DFT results

According to r2SCAN, the (111) surface of Ni3Si (Pm-3m) (L12 structure, 16.0 Å slab, relaxed in the 1×1 cell, cut between atomic planes 2.00 Å apart, with Ni and Si outermost on both sides, for the Si atom 1.98 Å below the outermost atom) (remark: r2SCAN probably overstates the clean faces' magnetism) has an outward displacement from the bulk site of 0.02 Å, a lateral displacement from the bulk site of 0.00 Å, a Bader charge of 0.55 e, a shortest Si-Ni distance of 2.407 Å and an atomic magnetic moment of 0.00 μB. According to r2SCAN, the (110) facet of rhodium monosilicide (RhSi) (P2_13) (B20 structure, 16.6 Å slab, relaxed in the 1×1 cell, cut between atomic planes 0.44 Å apart, with Si outermost on both sides, for the Rh atom 0.54 Å below the outermost atom) has an outward displacement from the bulk site of -0.06 Å, a lateral displacement from the bulk site of 0.05 Å, a Bader charge of -0.74 e and a shortest Rh-Si distance of 2.398 Å. According to r2SCAN, the (11-20) facet of IrAl3 (P6_3/mmc) (aluminum atom 2.31 Å under the outermost atom of a relaxed 17.1 Å Na3As-type slab, 1×1 surface unit cell, cut between layers 2.13 Å apart, iridium and aluminum exposed on each face) has an outward displacement from the bulk site of -0.03 Å, a lateral displacement from the bulk site of 0.05 Å, a Bader charge of 1.97 e and a shortest Al-Ir distance of 2.358 Å. According to PBEsol, the step along [1-12] on the (110) surface of Ir (Fm-3m) (unreconstructed, one layer high, from the vicinal (11 9 -1) surface with terraces 11.1 Å wide, mean over the Ir atoms with 7 neighbours within 3.25 Å) has an outward displacement from the bulk site (normal to the vicinal surface) of -0.15 Å, a mean change in its bond lengths from the bulk of -2.6 % and a centre of its occupied d states (relative to the Fermi level) of -2.98 eV. At the r2SCAN level, the (01-12) facet of silicon(IV) oxide (SiO2) (P3_121) (α-quartz structure, 16.0 Å slab, relaxed in the 1×1 cell, cut between atomic planes 0.23 Å apart, with O outermost on one side and Si on the other, on the side cut with Si outermost, for the Si atom 0.68 Å below the outermost atom) (remark: a lower magnetic state may have been missed; may depend on the slab's thickness; the slab may have begun to change phase, so it may depend on the thickness; the clean faces are a reconstruction, which may need heat to form; the indices depend on the axes' setting, which may be turned 180° about c from the usual one) shows an outward displacement from the bulk site of 0.41 Å, a lateral displacement from the bulk site of 1.32 Å, a Bader charge of 3.21 e and a shortest Si-O distance of 1.64 Å. According to r2SCAN, the (110) facet of CuBe (Pm-3m) (topmost surface Cu atom, 17.0 Å slab after relaxation in the (1×1) cell, cleaved across a 1.89 Å interplanar gap, each face terminated by Cu and Be) has an outward displacement from the bulk site of -0.04 Å, a lateral displacement from the bulk site of 0.00 Å, a Bader charge of -1.37 e and a shortest Cu-Be distance of 2.263 Å. According to r2SCAN, the (001) facet of dinickel silicide (Ni2Si) (Pnma) (Co2Si-type, lattice axes b < a < c, slab thickness 21.0 Å, relaxed 1×1, cut between layers separated by 0.63 Å, Ni outermost on each side, surface Ni atom) has an outward displacement from the bulk site of -0.16 Å, a lateral displacement from the bulk site of 0.03 Å, a Bader charge of -0.38 e and a shortest Ni-Si distance of 2.223 Å. According to r2SCAN, the (11-20) facet of zirconium boride (ZrB2) (P6/mmm) (boron atom 1.62 Å under the outermost atom of a relaxed 15.8 Å AlB2-type slab, 1×1 surface unit cell, cut between layers 1.58 Å apart, zirconium and boron exposed on each face) has an outward displacement from the bulk site of 0.03 Å, a lateral displacement from the bulk site of 0.01 Å, a Bader charge of -0.79 e and a shortest B-B distance of 1.766 Å. At the r2SCAN level, the (100) facet of hafnium(IV) oxide (HfO2) (Pca2_1) (polar orthorhombic structure, axes b < c < a, 15.7 Å slab, relaxed in the 1×1 cell, cut between atomic planes 0.17 Å apart, with O outermost on both sides, for the O atom 0.20 Å below the outermost atom) (remark: may depend on the slab's thickness; not fully relaxed) shows an outward displacement from the bulk site of 0.18 Å, a lateral displacement from the bulk site of 0.53 Å, a Bader charge of -1.28 e and a shortest O-Hf distance of 1.998 Å. At the r2SCAN level, the (111) facet of titanium(IV) oxide (TiO2) (P4_2/mnm) (rutile structure, 15.3-Å-thick slab, (1×1) relaxation cell, corrugated cleavage with 0.24 Å interlock, both faces O-terminated, on one face the O atom 0.65 Å beneath the topmost atom) (remark: may depend on the slab's thickness; the clean faces are a reconstruction, which may need heat to form) shows an outward displacement from the bulk site of -0.06 Å, a lateral displacement from the bulk site of 0.62 Å, a Bader charge of -1.21 e and a shortest O-Ti distance of 1.901 Å. At the r2SCAN level, the (100) facet of indium monoarsenide (InAs) (F-43m) (slab thickness 18.3 Å, 1×1 cell, relaxed, interplanar spacing at the cleavage plane 1.53 Å, terminations In and As, As side, As site at depth 2.17 Å from the outermost atom) (remark: the clean faces are a reconstruction, which may need heat to form; may depend on the slab's thickness) shows an outward displacement from the bulk site of 0.01 Å, a lateral displacement from the bulk site of 0.69 Å, a Bader charge of -0.60 e and a shortest As-As distance of 2.469 Å. At the PBEsol level, the step along [0001] on the (10-10) surface of Co (P63/mmc) (unreconstructed, terrace ending in a close pair of planes, one layer high, from the vicinal (3-1-20) surface with terraces 6.1 Å wide, second lowest-energy edge termination in PBEsol, whose least coordinated atom is Co with 5 neighbours, for the Co atom with 5 neighbours within 2.92 Å) shows an outward displacement from the bulk site (normal to the vicinal surface) of -0.21 Å, a mean change in its bond lengths from the bulk of -4.0 %, a centre of its occupied d states (relative to the Fermi level) of -1.99 eV and an atomic magnetic moment of 1.90 μB.